Task: estimate the EAM (force field) result for Cu6 Pd1 (P4/mmm) (remark: doubtful: it relaxed to a cell whose proportions differ from the given one's by over 8%).
Answer: average volume per atom 13.4 A^3/atom

Task: estimate the DFT (r2SCAN) result for Cu-site Cd in chalcopyrite CuAlSe₂ (1 in every 10 substituted).
Answer: cell parameter a 5.652 angstrom, c lattice constant 11.13 angstrom, average distance from the dopant site to its 4 nearest neighbors 2.660 angstrom and relative change in volume per atom 2.815 %

Task: estimate the hybrid DFT (HSE06) result for neutral Au on the Y site in Au3 Ca2 Y1 (Cmmm) (supercell size: 24 atoms, reference: pure elements) (remark: doubtful: it includes the strain energy of another functional's geometry).
Answer: defect formation energy 0.66 eV

Q: What does DFT (PBEsol) give for O-site P in cubic spinel ZnGa₂O₄ (1 in every 16 substituted)?
A: The substitutional energy is 6.28 eV.

Q: What does MGGAC give for a neutral Si vacancy (site 1 of 4) in Ti5Nb5Si6 (Cm) (48-atom cell)?
A: The density of states N(E) averaged over approximately E_F ± 0.4 eV is 0.725 states/eV per atom.

Q: What does DFT (r2SCAN) give for Ta-site Ru in Ba3 Li1 O9 Ta2 (P3̄m1) (1 in every 6 substituted)?
A: The density of states N(E) averaged over approximately E_F ± 0.4 eV is 0.393 states/eV per atom.

Task: estimate the DFT (r2SCAN) result for a neutral vacant Pt site (next to 4 Ge, 2 Pd, 2 Pt and 2 Si) in Ge6 Pd3 Pt5 Si2 (Pm) (32 atoms per supercell).
Answer: mean radial shift ⟨Δr⟩ of the defect's first neighbours (negative if inward) -0.075 angstrom and largest displacement magnitude among host-lattice atoms 0.218 angstrom

Task: estimate the DFT (LDA) result for the (100) facet of Cl1 Mn1 O3 Sr2 (P4/nmm) (3.9 Å thick) (remark: doubtful: it includes the strain energy of another functional's geometry).
Answer: surface energy γ 0.99 J/m2

Task: estimate the HISS result for the (0001) facet of Pd1 Pt3 (P6₃/mmc) (7.0 Å thick).
Answer: density of states N(E) averaged over approximately E_F ± 0.2 eV 0.761 states/eV per atom

Q: What does optPBE-vdW give for a neutral Y vacancy in Y2ScGa9 (P4/mmm) (48-atom cell)?
A: The density of states N(E) averaged over approximately E_F ± 0.4 eV is 0.402 states/eV per atom.

Q: What does hybrid DFT (HSE06) give for the (101) facet of Ge1 Ti2 (I4/mcm) (7.8 Å thick)?
A: The work function is 3.63 eV.

Q: What does hybrid DFT (HSE06) give for the (10-10) surface of K2MnGeF6 (R-3) (3.5 Å film)?
A: The ionization potential (IP) is 6.01 eV.

Task: estimate the r²SCAN+rVV10 result for Ta3NbNi2Si4 (Cm).
Answer: average volume per atom 13.9 A^3/atom

Task: estimate the DFT (r2SCAN) result for the (101) facet of Ag1 Al5 Ni4 (P4/mmm) (11.3 Å thick).
Answer: surface energy γ 2.11 J/m2

Task: estimate the DFT (r2SCAN) result for Ga-site Cd (site 4 of 6) in As1 Ga3 P2 (P3m1) (1 in every 18 substituted).
Answer: cell parameter a 3.898 angstrom, c lattice constant 19.41 angstrom, average distance from the dopant site to its 4 nearest neighbors 2.536 angstrom and relative change in volume per atom 1.113 %

Q: What does OFR2 give for Nb-site vanadium (site 2 of 2) in Ir1 Nb1 (Pmma) (1 in every 12 substituted)?
A: The density of states N(E) averaged over approximately E_F ± 0.4 eV is 0.876 states/eV per atom.

Task: estimate the rVV10 result for Mo substituting for W (site 1 of 3) in TaW3Se7Te (P3m1) (16.7% Mo).
Answer: degree of spin polarisation around E_F -1.37 %, net μ_spin per cell 1.202 μB and maximum site-projected spin moment 0.270 μB

Task: estimate the HSEsol+SOC result for the (101̄0) facet of Al3 Pd1 Zr2 (P6₃/mmc) (13.9 Å thick).
Answer: calculated E_g 0.00 eV

Q: What does PBEsol+SOC give for Nd substituting for Ce (21-fold site) in CeNiB4 (I4/mmm) (1 in 4)?
A: The density of states N(E) averaged over approximately E_F ± 0.4 eV is 0.975 states/eV per atom, the net μ_spin per cell is 3.37 μB, the maximum site-projected spin moment is 2.817 μB and the largest orbital moment magnitude on any atom is 2.039 μB.

Task: estimate the DFT (r2SCAN) result for the (100) surface of Rb2PbO3 (Pnma) (9.1 Å film).
Answer: surface energy γ 1.05 J/m2

Q: What does DFT (r2SCAN) give for Ta-site Ti (6-fold site) in C2 Ta3 Zn1 (P6₃/mmc) (1 in every 24 substituted)?
A: The cell parameter a is 3.139 angstrom, the c lattice constant is 18.55 angstrom, the average distance from the dopant site to its 6 nearest neighbors is 2.230 angstrom and the relative change in volume per atom is -0.264 %.

Q: What does AM05 give for the (101̄0) facet of Nb2 Ru1 (P3̄m1) (7.8 Å thick)?
A: The density of states N(E) averaged over approximately E_F ± 0.2 eV is 1.003 states/eV per atom.

Task: estimate the DFT (r2SCAN) result for the (110) facet of ordered W₀.₅Mo₀.₅Al (P4mm) (9.1 Å thick).
Answer: surface energy γ 2.04 J/m2

Task: estimate the MS2 result for the (11-20) surface of InCuGa2O4 (P-6m2) (7.5 Å film).
Answer: work function 4.34 eV